Relaxed structures from a DFT study of Ni3Al (Pm-3m); L12 structure, in tension along [100]

They can include metastable forms, forms that only their symmetry keeps from distorting, and reference structures, such as a clean host or a free molecule. Many lattices were held, and may come from another functional.

The crystal (Ni3Al, net moment 0.7 μB), relaxed in PBEsol with its tensile strain held at 1% and its other strains free:
{"group": "P4/mmm", "cell": {"a": 3.508, "c": 3.557}, "sites": [["Al", "1a", 0, 0, 0], ["Ni", "1c", 0.5, 0.5, 0], ["Ni", "2e", 0, 0.5, 0.5]]}

The crystal (Ni3Al, net moment 0.7 μB), relaxed in PBEsol with its tensile strain held at 2.5% and its other strains free:
{"group": "P4/mmm", "cell": {"a": 3.49, "c": 3.61}, "sites": [["Al", "1a", 0, 0, 0], ["Ni", "1c", 0.5, 0.5, 0], ["Ni", "2e", 0, 0.5, 0.5]]}

The crystal (Ni3Al, net moment 0.6 μB), relaxed in PBEsol with its tensile strain held at 5% and its other strains free:
{"group": "P4/mmm", "cell": {"a": 3.462, "c": 3.698}, "sites": [["Al", "1a", 0, 0, 0], ["Ni", "1c", 0.5, 0.5, 0], ["Ni", "2e", 0, 0.5, 0.5]]}

The crystal (Ni3Al, net moment 0.6 μB), relaxed in PBEsol with its tensile strain held at 7.5% and its other strains free:
{"group": "P4/mmm", "cell": {"a": 3.436, "c": 3.786}, "sites": [["Al", "1a", 0, 0, 0], ["Ni", "1c", 0.5, 0.5, 0], ["Ni", "2e", 0, 0.5, 0.5]]}

The crystal (Ni3Al, net moment 0.5 μB), relaxed in PBEsol with its tensile strain held at 10% and its other strains free:
{"group": "P4/mmm", "cell": {"a": 3.415, "c": 3.874}, "sites": [["Al", "1a", 0, 0, 0], ["Ni", "1c", 0.5, 0.5, 0], ["Ni", "2e", 0, 0.5, 0.5]]}

The crystal (Ni3Al, net moment 0.3 μB), relaxed in PBEsol with its tensile strain held at 12.5% and its other strains free:
{"group": "P4/mmm", "cell": {"a": 3.395, "c": 3.962}, "sites": [["Al", "1a", 0, 0, 0], ["Ni", "1c", 0.5, 0.5, 0], ["Ni", "2e", 0, 0.5, 0.5]]}

The crystal (Ni3Al, net moment 0.2 μB), relaxed in PBEsol with its tensile strain held at 15% and its other strains free:
{"group": "P4/mmm", "cell": {"a": 3.379, "c": 4.05}, "sites": [["Al", "1a", 0, 0, 0], ["Ni", "1c", 0.5, 0.5, 0], ["Ni", "2e", 0, 0.5, 0.5]]}

The crystal (Ni3Al), relaxed in PBEsol with its tensile strain held at 17.5% and its other strains free:
{"group": "P4/mmm", "cell": {"a": 3.365, "c": 4.138}, "sites": [["Al", "1a", 0, 0, 0], ["Ni", "1c", 0.5, 0.5, 0], ["Ni", "2e", 0, 0.5, 0.5]]}

The crystal (Ni3Al), relaxed in PBEsol with its tensile strain held at 20% and its other strains free:
{"group": "P4/mmm", "cell": {"a": 3.354, "c": 4.227}, "sites": [["Al", "1a", 0, 0, 0], ["Ni", "1c", 0.5, 0.5, 0], ["Ni", "2e", 0, 0.5, 0.5]]}

The crystal (Ni3Al, net moment 0.2 μB), relaxed in PBEsol with its tensile strain held at 22.5% and its other strains free:
{"group": "P4/mmm", "cell": {"a": 3.342, "c": 4.315}, "sites": [["Al", "1a", 0, 0, 0], ["Ni", "1c", 0.5, 0.5, 0], ["Ni", "2e", 0, 0.5, 0.5]]}

The crystal (Ni3Al, net moment 0.3 μB), relaxed in PBEsol with its tensile strain held at 25% and its other strains free:
{"group": "P4/mmm", "cell": {"a": 3.333, "c": 4.403}, "sites": [["Al", "1a", 0, 0, 0], ["Ni", "1c", 0.5, 0.5, 0], ["Ni", "2e", 0, 0.5, 0.5]]}

The crystal (Ni3Al, net moment 0.3 μB), relaxed in PBEsol with its tensile strain held at 27.5% and its other strains free:
{"group": "P4/mmm", "cell": {"a": 3.325, "c": 4.491}, "sites": [["Al", "1a", 0, 0, 0], ["Ni", "1c", 0.5, 0.5, 0], ["Ni", "2e", 0, 0.5, 0.5]]}

The crystal (Ni3Al, net moment 0.3 μB), relaxed in PBEsol with its tensile strain held at 30% and its other strains free:
{"group": "P4/mmm", "cell": {"a": 3.32, "c": 4.579}, "sites": [["Al", "1a", 0, 0, 0], ["Ni", "1c", 0.5, 0.5, 0], ["Ni", "2e", 0, 0.5, 0.5]]}

The crystal (Ni3Al, net moment 0.4 μB), relaxed in PBEsol with its tensile strain held at 32.5% and its other strains free:
{"group": "P4/mmm", "cell": {"a": 3.312, "c": 4.667}, "sites": [["Al", "1a", 0, 0, 0], ["Ni", "1c", 0.5, 0.5, 0], ["Ni", "2e", 0, 0.5, 0.5]]}

The crystal (Ni3Al, net moment 0.6 μB), relaxed in PBEsol with its tensile strain held at 37.5% and its other strains free:
{"group": "P4/mmm", "cell": {"a": 3.299, "c": 4.843}, "sites": [["Al", "1a", 0, 0, 0], ["Ni", "1c", 0.5, 0.5, 0], ["Ni", "2e", 0, 0.5, 0.5]]}

The crystal (Ni3Al, net moment 0.7 μB), relaxed in PBEsol with its tensile strain held at 40% and its other strains free:
{"group": "P4/mmm", "cell": {"a": 3.295, "c": 4.931}, "sites": [["Al", "1a", 0, 0, 0], ["Ni", "1c", 0.5, 0.5, 0], ["Ni", "2e", 0, 0.5, 0.5]]}

The crystal (Ni3Al, net moment 0.5 μB), relaxed in PBEsol with its tensile strain held at 35% and its other strains free:
{"group": "P4/mmm", "cell": {"a": 3.306, "c": 4.755}, "sites": [["Al", "1a", 0, 0, 0], ["Ni", "1c", 0.5, 0.5, 0], ["Ni", "2e", 0, 0.5, 0.5]]}

The crystal (Ni3Al, net moment 0.9 μB), relaxed in r2SCAN with its tensile strain held at 1% and its other strains free:
{"group": "P4/mmm", "cell": {"a": 3.511, "c": 3.559}, "sites": [["Al", "1a", 0, 0, 0], ["Ni", "1c", 0.5, 0.5, 0], ["Ni", "2e", 0, 0.5, 0.5]]}

The crystal (Ni3Al, net moment 0.9 μB), relaxed in r2SCAN with its tensile strain held at 2.5% and its other strains free:
{"group": "P4/mmm", "cell": {"a": 3.492, "c": 3.612}, "sites": [["Al", "1a", 0, 0, 0], ["Ni", "1c", 0.5, 0.5, 0], ["Ni", "2e", 0, 0.5, 0.5]]}

The crystal (Ni3Al, net moment 0.9 μB), relaxed in r2SCAN with its tensile strain held at 5% and its other strains free:
{"group": "P4/mmm", "cell": {"a": 3.466, "c": 3.7}, "sites": [["Al", "1a", 0, 0, 0], ["Ni", "1c", 0.5, 0.5, 0], ["Ni", "2e", 0, 0.5, 0.5]]}

The crystal (Ni3Al, net moment 0.9 μB), relaxed in r2SCAN with its tensile strain held at 7.5% and its other strains free:
{"group": "P4/mmm", "cell": {"a": 3.444, "c": 3.788}, "sites": [["Al", "1a", 0, 0, 0], ["Ni", "1c", 0.5, 0.5, 0], ["Ni", "2e", 0, 0.5, 0.5]]}

The crystal (Ni3Al, net moment 0.9 μB), relaxed in r2SCAN with its tensile strain held at 10% and its other strains free:
{"group": "P4/mmm", "cell": {"a": 3.425, "c": 3.876}, "sites": [["Al", "1a", 0, 0, 0], ["Ni", "1c", 0.5, 0.5, 0], ["Ni", "2e", 0, 0.5, 0.5]]}

The crystal (Ni3Al, net moment 0.9 μB), relaxed in r2SCAN with its tensile strain held at 12.5% and its other strains free:
{"group": "P4/mmm", "cell": {"a": 3.407, "c": 3.964}, "sites": [["Al", "1a", 0, 0, 0], ["Ni", "1c", 0.5, 0.5, 0], ["Ni", "2e", 0, 0.5, 0.5]]}

The crystal (Ni3Al, net moment 0.9 μB), relaxed in r2SCAN with its tensile strain held at 15% and its other strains free:
{"group": "P4/mmm", "cell": {"a": 3.392, "c": 4.052}, "sites": [["Al", "1a", 0, 0, 0], ["Ni", "1c", 0.5, 0.5, 0], ["Ni", "2e", 0, 0.5, 0.5]]}

The crystal (Ni3Al, net moment 0.9 μB), relaxed in r2SCAN with its tensile strain held at 17.5% and its other strains free:
{"group": "P4/mmm", "cell": {"a": 3.377, "c": 4.14}, "sites": [["Al", "1a", 0, 0, 0], ["Ni", "1c", 0.5, 0.5, 0], ["Ni", "2e", 0, 0.5, 0.5]]}

The crystal (Ni3Al, net moment 0.8 μB), relaxed in r2SCAN with its tensile strain held at 20% and its other strains free:
{"group": "P4/mmm", "cell": {"a": 3.361, "c": 4.228}, "sites": [["Al", "1a", 0, 0, 0], ["Ni", "1c", 0.5, 0.5, 0], ["Ni", "2e", 0, 0.5, 0.5]]}

The crystal (Ni3Al, net moment 0.8 μB), relaxed in r2SCAN with its tensile strain held at 22.5% and its other strains free:
{"group": "P4/mmm", "cell": {"a": 3.347, "c": 4.316}, "sites": [["Al", "1a", 0, 0, 0], ["Ni", "1c", 0.5, 0.5, 0], ["Ni", "2e", 0, 0.5, 0.5]]}

The crystal (Ni3Al, net moment 0.8 μB), relaxed in r2SCAN with its tensile strain held at 25% and its other strains free:
{"group": "P4/mmm", "cell": {"a": 3.337, "c": 4.405}, "sites": [["Al", "1a", 0, 0, 0], ["Ni", "1c", 0.5, 0.5, 0], ["Ni", "2e", 0, 0.5, 0.5]]}

The crystal (Ni3Al, net moment 1.2 μB), relaxed in r2SCAN with its tensile strain held at 27.5% and its other strains free:
{"group": "P4/mmm", "cell": {"a": 3.334, "c": 4.493}, "sites": [["Al", "1a", 0, 0, 0], ["Ni", "1c", 0.5, 0.5, 0], ["Ni", "2e", 0, 0.5, 0.5]]}

The crystal (Ni3Al, net moment 1.5 μB), relaxed in r2SCAN with its tensile strain held at 32.5% and its other strains free:
{"group": "P4/mmm", "cell": {"a": 3.321, "c": 4.669}, "sites": [["Al", "1a", 0, 0, 0], ["Ni", "1c", 0.5, 0.5, 0], ["Ni", "2e", 0, 0.5, 0.5]]}

The crystal (Ni3Al, net moment 1.6 μB), relaxed in r2SCAN with its tensile strain held at 35% and its other strains free:
{"group": "P4/mmm", "cell": {"a": 3.317, "c": 4.757}, "sites": [["Al", "1a", 0, 0, 0], ["Ni", "1c", 0.5, 0.5, 0], ["Ni", "2e", 0, 0.5, 0.5]]}

The crystal (Ni3Al, net moment 1.4 μB), relaxed in r2SCAN with its tensile strain held at 30% and its other strains free:
{"group": "P4/mmm", "cell": {"a": 3.327, "c": 4.581}, "sites": [["Al", "1a", 0, 0, 0], ["Ni", "1c", 0.5, 0.5, 0], ["Ni", "2e", 0, 0.5, 0.5]]}

The crystal (Ni3Al, net moment 0.8 μB), relaxed in RPBE with its tensile strain held at 1% and its other strains free:
{"group": "P4/mmm", "cell": {"a": 3.585, "c": 3.634}, "sites": [["Al", "1a", 0, 0, 0], ["Ni", "1c", 0.5, 0.5, 0], ["Ni", "2e", 0, 0.5, 0.5]]}

The crystal (Ni3Al, net moment 0.8 μB), relaxed in RPBE with its tensile strain held at 2.5% and its other strains free:
{"group": "P4/mmm", "cell": {"a": 3.567, "c": 3.688}, "sites": [["Al", "1a", 0, 0, 0], ["Ni", "1c", 0.5, 0.5, 0], ["Ni", "2e", 0, 0.5, 0.5]]}

The crystal (Ni3Al, net moment 0.8 μB), relaxed in RPBE with its tensile strain held at 5% and its other strains free:
{"group": "P4/mmm", "cell": {"a": 3.539, "c": 3.778}, "sites": [["Al", "1a", 0, 0, 0], ["Ni", "1c", 0.5, 0.5, 0], ["Ni", "2e", 0, 0.5, 0.5]]}

The crystal (Ni3Al, net moment 0.7 μB), relaxed in RPBE with its tensile strain held at 7.5% and its other strains free:
{"group": "P4/mmm", "cell": {"a": 3.515, "c": 3.868}, "sites": [["Al", "1a", 0, 0, 0], ["Ni", "1c", 0.5, 0.5, 0], ["Ni", "2e", 0, 0.5, 0.5]]}

The crystal (Ni3Al, net moment 0.6 μB), relaxed in RPBE with its tensile strain held at 10% and its other strains free:
{"group": "P4/mmm", "cell": {"a": 3.493, "c": 3.958}, "sites": [["Al", "1a", 0, 0, 0], ["Ni", "1c", 0.5, 0.5, 0], ["Ni", "2e", 0, 0.5, 0.5]]}

The crystal (Ni3Al, net moment 0.5 μB), relaxed in RPBE with its tensile strain held at 12.5% and its other strains free:
{"group": "P4/mmm", "cell": {"a": 3.473, "c": 4.048}, "sites": [["Al", "1a", 0, 0, 0], ["Ni", "1c", 0.5, 0.5, 0], ["Ni", "2e", 0, 0.5, 0.5]]}

The crystal (Ni3Al, net moment 0.4 μB), relaxed in RPBE with its tensile strain held at 15% and its other strains free:
{"group": "P4/mmm", "cell": {"a": 3.457, "c": 4.138}, "sites": [["Al", "1a", 0, 0, 0], ["Ni", "1c", 0.5, 0.5, 0], ["Ni", "2e", 0, 0.5, 0.5]]}

The crystal (Ni3Al, net moment 0.4 μB), relaxed in RPBE with its tensile strain held at 17.5% and its other strains free:
{"group": "P4/mmm", "cell": {"a": 3.441, "c": 4.228}, "sites": [["Al", "1a", 0, 0, 0], ["Ni", "1c", 0.5, 0.5, 0], ["Ni", "2e", 0, 0.5, 0.5]]}

The crystal (Ni3Al, net moment 0.4 μB), relaxed in RPBE with its tensile strain held at 20% and its other strains free:
{"group": "P4/mmm", "cell": {"a": 3.431, "c": 4.318}, "sites": [["Al", "1a", 0, 0, 0], ["Ni", "1c", 0.5, 0.5, 0], ["Ni", "2e", 0, 0.5, 0.5]]}

The crystal (Ni3Al, net moment 0.4 μB), relaxed in RPBE with its tensile strain held at 22.5% and its other strains free:
{"group": "P4/mmm", "cell": {"a": 3.421, "c": 4.408}, "sites": [["Al", "1a", 0, 0, 0], ["Ni", "1c", 0.5, 0.5, 0], ["Ni", "2e", 0, 0.5, 0.5]]}

The crystal (Ni3Al, net moment 0.4 μB), relaxed in RPBE with its tensile strain held at 25% and its other strains free:
{"group": "P4/mmm", "cell": {"a": 3.413, "c": 4.498}, "sites": [["Al", "1a", 0, 0, 0], ["Ni", "1c", 0.5, 0.5, 0], ["Ni", "2e", 0, 0.5, 0.5]]}

The crystal (Ni3Al, net moment 0.4 μB), relaxed in RPBE with its tensile strain held at 27.5% and its other strains free:
{"group": "P4/mmm", "cell": {"a": 3.404, "c": 4.588}, "sites": [["Al", "1a", 0, 0, 0], ["Ni", "1c", 0.5, 0.5, 0], ["Ni", "2e", 0, 0.5, 0.5]]}

The crystal (Ni3Al, net moment 0.5 μB), relaxed in RPBE with its tensile strain held at 30% and its other strains free:
{"group": "P4/mmm", "cell": {"a": 3.397, "c": 4.678}, "sites": [["Al", "1a", 0, 0, 0], ["Ni", "1c", 0.5, 0.5, 0], ["Ni", "2e", 0, 0.5, 0.5]]}

The crystal (Ni3Al, net moment 0.5 μB), relaxed in RPBE with its tensile strain held at 32.5% and its other strains free:
{"group": "P4/mmm", "cell": {"a": 3.389, "c": 4.768}, "sites": [["Al", "1a", 0, 0, 0], ["Ni", "1c", 0.5, 0.5, 0], ["Ni", "2e", 0, 0.5, 0.5]]}

The crystal (Ni3Al, net moment 0.7 μB), relaxed in RPBE with its tensile strain held at 37.5% and its other strains free:
{"group": "P4/mmm", "cell": {"a": 3.378, "c": 4.948}, "sites": [["Al", "1a", 0, 0, 0], ["Ni", "1c", 0.5, 0.5, 0], ["Ni", "2e", 0, 0.5, 0.5]]}

The crystal (Ni3Al, net moment 0.9 μB), relaxed in RPBE with its tensile strain held at 40% and its other strains free:
{"group": "P4/mmm", "cell": {"a": 3.373, "c": 5.038}, "sites": [["Al", "1a", 0, 0, 0], ["Ni", "1c", 0.5, 0.5, 0], ["Ni", "2e", 0, 0.5, 0.5]]}

The crystal (Ni3Al, net moment 0.6 μB), relaxed in RPBE with its tensile strain held at 35% and its other strains free:
{"group": "P4/mmm", "cell": {"a": 3.385, "c": 4.858}, "sites": [["Al", "1a", 0, 0, 0], ["Ni", "1c", 0.5, 0.5, 0], ["Ni", "2e", 0, 0.5, 0.5]]}
